{"formula": "AuLaSe₂", "sg": "C2/m, no. 12", "xc": "SevenNet-0 (machine-learned potential)", "volume [A^3/atom]": 31}
{"formula": "F₆FeTa", "sg": "Fm3̄m, no. 225", "case": "uniaxially strained by -2% along [001]", "xc": "CHGNet 0.3.0 (machine-learned potential)", "volume [A^3/atom]": 17}